DFT results

When a (010) slab of iron nickel boride (FeNiB2) in P21/m, No. 11 (9.0 Å film) is calculated with PET-OMat-S (machine-learned potential), the E_surf is 2.81 J/m².